DFT results

| Crystal | Space group | Method | Hole eff. mass (ab plane) [m0] | Hole effective mass along c [m0] |
|---|---|---|---|---|
| Bi1 Gd1 O2 S1 | P3m1 | r2SCAN | 1.7 | 0.39 |